First-principles data

## CrVO4 (Cc)
r2SCAN+U results
K<sub>0</sub>: 145 GPa
expt.: CrVO4 (CrVO4-type, Cmcm): bulk modulus = 63 GPa

## intermetallic Ni<sub>2</sub>Pd<sub>2</sub>Pt (I4/mmm, no. 139), double counting: fixed, bands: r2scan, kelvin: 600
r2SCAN+DMFT at 600 K with a fixed double counting, paramagnetic results
gap in the paramagnetic DMFT spectral function: 0.0 eV
max. long-lived local moment m<sub>z</sub> (DMFT, PM phase): 0.41 Bohr magnetons
max. local √⟨m_z²⟩ (DMFT): 1.06 Bohr magnetons